Simulation summary

Crystal; Space group; System; Theory; Remark; Calculated HOMO-LUMO gap [eV]
In₅PAs₄; #8; Cuᵢ (q = 0) center, 30-site supercell; PBEsol; -; 0.000
In₅AlAs₆; #8; As_In (q = 0) center (site 1 of 5), 36-site supercell; r²SCAN+D3(BJ)-ATM; -; 0.163
VO₂; #62; P_O center (2-fold site), 1 of 16 replaced; PBEsol; doubtful: the moment doesn't fit the electron count, so bands are partly filled on this k-mesh; 0.000
Al₄AsSb₃; #121; V_Sb (q = 0) center (site 2 of 2), 32-site supercell; PBEsol; -; 0.000